DFT results

| Compound | Space group | Case | Functional | Result |
|---|---|---|---|---|
| tetragonal NNiSiSr(100) slab | P4/nmm | d_slab = 3.7 Å | DFT-r2SCAN | DOS within ~0.2 eV of E_F 0.238 states/eV per atom |
| tetragonal GeMnSc(001) slab | I4/mmm | d_slab = 6.7 Å | mBEEF | DOS within ~0.2 eV of E_F 0.649 states/eV per atom; spin polarization near the Fermi level -53.47 %; largest local spin magnetic moment μ_spin 2.190 μ_B |
| Si4C | R-3m | (11-20) surface, 5.2 Å film | vdW-DF3-opt2 | DOS within ~0.2 eV of E_F 0.193 states/eV per atom |
| tetragonal In5Rh2Zn(001) slab | P4_2/m | d_slab = 3.6 Å | vdW-DF3-opt2 | DOS within ~0.2 eV of E_F 0.742 states/eV per atom |